[HSE06] Zn3NiY (010) surface (P2_1/m, No. 11), 8.0 Å thick layer: work function Φ = 3.69 eV